DFT results

According to PBEsol, the (100) surface of alpha-TiO (space group C2/m) (14.1 Å film) has a calculated band gap of 0.0 eV.
At the PBE level, MoW₃Si₈(010) (space group Immm, no. 71) (7.9 Å thick film) shows a mean distance to the nearest neighbour of 2.550 Å, a distance between the film's outermost nuclei of 6.367 Å and a shortest distance between two atoms of 2.531 Å.